Calculated properties

TaMo<sub>15</sub> (Pm-3m), (001)-plane biaxial strain: +1% by HSE06 => DOS near E<sub>F</sub> (about ±0.4 eV) 0.449 states/eV per atom, average in-plane normal stress (+ tensile, − compressive) 5.592 GPa
Fe<sub>2</sub>Ru<sub>2</sub>Pt<sub>4</sub>Ni<sub>5</sub> (Cm) by PET-OMat-S (machine-learned potential) (remark: without LO-TO splitting) => maximum zone-center phonon frequency (no LO-TO splitting) 253 cm⁻¹
Ru<sub>7</sub>Co (Fm-3m), (001)-plane biaxial strain: -0.8% by PET-OMat-S (machine-learned potential) => V/N 13.3 Å^3/atom
Ti<sub>5</sub>Co<sub>2</sub> (C2/c), 15 GPa by PBEsol => V/N 13.4 Å^3/atom
elpasolite Cs<sub>2</sub>NaYbCl<sub>6</sub>, (001)-plane biaxial strain: -1.2% by HSE06 => V/N 30.5 Å^3/atom
MgS (R3m) by r2SCAN => theoretical density 2.063 g/cc, average nearest-neighbor distance 2.450 Å, length of lattice vector a 4.019 Å, lattice parameter c 29.20 Å, Mg-site bond length averaged over the 4 nearest neighbours 2.452 Å; vs lab value: MgS (cubic, Fm-3m): density 2.68 g/cm³ (298 K)
Pd3NiGe4 (Pm) by MACE-MPA-0 (machine-learned potential) => lowest optical-branch frequency at the BZ center (negative for an imaginary mode) 78.45 cm⁻¹
Li<sub>4</sub>RhO<sub>4</sub> (I4/m) by HSE06 => C<sub>44</sub> 29.81 GPa, largest local spin magnetic moment μ<sub>spin</sub> 1.659 μ_B, Poisson's ratio (Voigt–Reuss–Hill average) 0.302, v<sub>L</sub> (polycrystal) 5.684 km s⁻¹, v<sub>t</sub> (polycrystal) 3.029 km s⁻¹, elastic-constant Debye temperature T<sub>D</sub> 461.6 K